| Compound | Symmetry | System | Method | Remark | Heat of formation [eV per atom] |
|---|---|---|---|---|---|
| TiHfSe4 | P2_1/m | P21/m atomic arrangement with 25% mixed pairs | r2SCAN | doubtful: it includes the strain energy of another functional's geometry | -1.3 |
| WReS2Se2 | P-6m2 | - | PBE+D3(BJ) | - | -0.5 |